DFT results

We ran PBE0-D3(BJ) on gaseous GeMe3(OSiH3) and found that its Ge-C distance (centre to ligand) is 1.942 Å, its Ge-O distance (centre to ligand) is 1.794 Å, its intrinsic atomic orbital charge on the central Ge is 1.23 e and its Bader charge on the central Ge is 1.84 e.
We ran r2SCAN+rVV10 on one Cu atom on a freestanding ML h-BN membrane with a double-vacancy (DV) defect (where it lands) and found that its Bader charge of Cu is 0.53 e, its Hirshfeld moment of Cu is 0.29 μB, its net spin moment is 1 μB, its shortest Cu-N distance is 1.86 Å and its shortest Cu-B distance is 2.05 Å.
We ran r2SCAN+rVV10 on the reaction Si-O + H2 → Si-H + H-O of one molecule with one Si-O bond in amorphous SiO2 (at one 1.63 Å bond picked as typical, with the attacked Si bonded to 4 O, and the leaving O to 2 Si at an angle of 142° to the bond) (remark: this method missed its lab check on reaction energies; a learned potential made the glass) and found that its reaction energy (from the free gas and the empty glass, negative if favourable) is 1.38 eV.
When the removal of one surface atom as SiF4(g) on 4H-SiC(0001), with one H on each top Si atom, after adsorbing 4.1 HF per nm² (0.98 nm² cell) is calculated with rev-vdW-DF2//r2SCAN+rVV10 (remark: not checked against measurements; a rebuilt layer, which a real surface needn't reach; an upper bound; on the hexagonally stacked one of this polytype's two terraces), the removal energy (at the easiest site found, with any ligands taken from the surface) is 2.66 eV.